AsIn$_{6}$NP$_{4}$ (space group P3m1), V$_\text{P}^{×}$ (site 1 of 4), 36-atom supercell by HSE (remark: doubtful) => net spin magnetization integrated over the cell 0.500 μB, largest local spin magnetic moment μ$_{spin}$ 0.063 μB
SiO2 (space group I-42d), Fe substituting for Si, 25% Fe by optPBE-vdW => net spin magnetization integrated over the cell 4 μB
CaPbF6 (space group Fm-3m), V substituting for Pb, 1 in 4 by r2SCAN+rVV10 => net spin magnetization integrated over the cell 1 μB, largest local spin magnetic moment μ$_{spin}$ 0.884 μB
Pd$_{5}$SeZn (space group P4/mmm), Co$_\text{Pd}$ (12-fold site), 1/20 substitution by HSE => net spin magnetization integrated over the cell 2.023 μB, largest local spin magnetic moment μ$_{spin}$ 2.136 μB
MoBr$_{4}$ (molybdenum(IV) bromide) (space group C2/m), V$_\text{Mo}^{×}$, 30-atom supercell by rVV10 (remark: doubtful: the cell, or its vacuum, may be too small for this result) => net spin magnetization integrated over the cell 4 μB, largest local spin magnetic moment μ$_{spin}$ 0.844 μB
Cu3PSe4 (space group Pmn21), Co substituting for Cu (site 2 of 2), 1 in 12 by BLYP => net spin magnetization integrated over the cell 2.069 μB, largest local spin magnetic moment μ$_{spin}$ 1.797 μB
O$_{4}$TaTi (space group P2$_{1}$/c), V$_\text{Ti}^{×}$, 36-atom supercell by HISS => net spin magnetization integrated over the cell 2 μB
LiCrS2 (space group C2/m), neutral Li vacancy, 32-atom cell by GGA-PBEsol (remark: doubtful) => net spin magnetization integrated over the cell 0.000 μB, largest local spin magnetic moment μ$_{spin}$ 2.494 μB